Calculated properties

PBEsol gives MnCoNi (space group P3m1, trigonal) (-1.5% (0001) biaxial strain) a volume of 10.0 Å³/atom.
PBEsol predicts that BaSrTi$_{2}$O$_{6}$ (space group P4/mmm, tetragonal) (remark: doubtful) has a hole mass (harmonic mean over directions) of 1.105 m_e.